Computed values

At the r²SCAN+rVV10 level, C₁₈H₂₁N (space group P1̄) shows an electron density of states mass of 9.7 m_e, an effective density of conduction states at 300 K of 7.6e+20 per cm³, a distance to the next conduction band of 0.00 eV, a hole mass of 8.0 m_e, a hole density of states mass of 7.3 m_e and an effective density of valence states at 300 K of 4.9e+20 per cm³.
At the DFT-r2SCAN level, YbRu₃B₂ (space group P6/mmm) shows a site moments (Yb) of 0.42 μB and a site moments (Ru) of 0.14 μB.